Computed values

Compound & Method & Work of separation [J m-2] & Shortest film–substrate distance [angstrom] & Dipole-induced potential shift at the interface [eV] \\
\hline
rhombohedral NaHoS$_2$(0001)/cubic GaAs(111)B junction, fit 2 & r2SCAN+rVV10 & 0.801 & 2.29 & -2.69 \\